According to DFT-PBEsol, scandium iron germanide (ScFe6Ge4) [No. 166] (remark: not the ground state) has a formation energy from the elements of -0.32 eV/atom. According to DFT (LDA), SnGeSi4N8 [Pm] (remark: doubtful: it includes the strain energy of another functional's geometry) has a formation energy from the elements of -1.00 eV/atom. According to MS-PBEl, CdSnAsP [I212121] has a formation energy from the elements of -0.08 eV/atom. According to DFT-r2SCAN, Ag3 As1 Ca3 P2 [No. 174] has a formation energy from the elements of -0.88 eV/atom.